With HISS, we obtain for a (001)-oriented YCu4 surface (I4/mmm) (4.4 Å film) (remark: doubtful: it includes the strain energy of another functional's geometry) a surface energy of 1.2 J/m².

Calculations on a (10-10)-oriented HfRhGe surface (P-62m) (17.0 Å film) with r²SCAN+SOC (remark: doubtful: it includes the strain energy of another functional's geometry) yield a surface energy of 2.4 J/m².

Calculations on a (11-20)-oriented FrKCl2 surface (R-3m) (4.7 Å film) with HSE06 hybrid DFT yield a theoretical smallest direct gap of 5.523 eV.

Calculations on ordered Al0.375In0.625P (C2/m) with optB88-vdW (remark: doubtful: it includes the strain energy of another functional's geometry) yield an energy of mixing from AlP and InP in the P63/mmc structure of 51.97 meV/atom.

Calculations on silicon at the gallium position in Ca2Mg3Ga (R-3m) (25% Si) with HSE06 hybrid DFT yield a density of states within about 0.4 eV of the Fermi level of 0.505 states/eV per atom.

Calculations on the neutral cobalt vacancy in Fe4Co4Ni5 (I4/m) (26-atom cell) with HSE06 hybrid DFT yield a density of states within about 0.4 eV of the Fermi level of 0.242 states/eV per atom, a spin polarisation near the Fermi level of -10.91 %, a net spin moment of the cell of 46.28 μB and a largest spin moment on one atom of 3.391 μB.

With r²SCAN+D3(BJ), we obtain for Y3PSe2 (P-3m1) a volume of 23 Å³ per atom.

With PBEsol+D3(BJ), we obtain for BaGeAsP (I212121) an energy of mixing from BaGeP2 and BaGeAs2 in the I-42d structure of 5.426 meV/atom.

With r2SCAN meta-GGA, we obtain for the (100) surface of Ru2Si (C2/m) (14.6 Å film) a density of states within about 0.2 eV of the Fermi level of 0.722 states/eV per atom.

Calculations on AgCu5P (P4/mmm) with HSE06 hybrid DFT yield a density of states within about 0.4 eV of the Fermi level of 0.245 states/eV per atom.

With DFT-LDA, we obtain for a (11-20)-oriented GdB2 surface (P6/mmm) (8.2 Å film) a work function of 3.0 eV.

Calculations on a neutral hydrogen interstitial defect in MoRuIrO6 (P3m1) (36-atom cell) with r2SCAN meta-GGA yield a largest shift of a host atom of 0.489 Å.

Calculations on a (11-20)-oriented KScSe2 surface (R3m) (5.9 Å film) with r²SCAN+SOC (remark: doubtful: it includes the strain energy of another functional's geometry) yield a surface energy of 0.6 J/m².

With DFT-LDA, we obtain for Al substituting for Si in Ge5Si (P31m) (1 in 6) (remark: doubtful: it includes the strain energy of another functional's geometry) a substitution energy of 0.1 eV.

Calculations on rhenium at the manganese position in MnAgIn2Te4 (I-42m) (1 in 4) with r²SCAN+rVV10 (remark: doubtful: it includes the strain energy of another functional's geometry) yield a substitution energy of 3.5 eV.

With TASK, we obtain for the (010) surface of SrTlO2Br (P21/m) (4.4 Å film) an electron affinity of 2.3 eV.

Calculations on a neutral oxygen interstitial defect in Sr2Pd3InGe4 (P-4m2) (30-atom cell, from the pure elements) with HSE06 hybrid DFT (remark: doubtful: it includes the strain energy of another functional's geometry) yield a defect formation energy of -1.8 eV.

Calculations on Fe2HfSi2 (Pbcm) with DFT (PBEsol) yield a net moment of 0.2 μB per atom.

With r2SCAN meta-GGA, we obtain for RhCo8S8 (I4/mmm) a lattice constant a of 6.937 Å and a lattice constant c of 9.809 Å.

With PET-MAD-S 1.6 (machine-learned potential), we obtain for ordered Cu2CdSiTe0.5Se3.5 (Cm) a transverse speed of sound in a polycrystal of 1.871 km/s and an elastic Debye temperature of 218.5 K.

Calculations on selenium at the antimony position (next to 3 Al, 1 In and 2 Sb) in In2AlSb3 (P1) (1 in 18) with HSE06 hybrid DFT yield a density of states within about 0.4 eV of the Fermi level of 0.326 states/eV per atom.

With SG4, we obtain for the (100) surface of Cs2HgSnTe4 (I-42m) (4.5 Å film) an electron affinity of 3.4 eV.

Calculations on a (010)-oriented VNbO4 surface (C2/c) (10.0 Å film) with r2SCAN meta-GGA (remark: doubtful: the cell isn't fully relaxed) yield an ionization potential of 5.5 eV.

Calculations on CsSnBr3 (P4/mbm) with DFT (PBEsol) yield a volume of 38 Å³ per atom.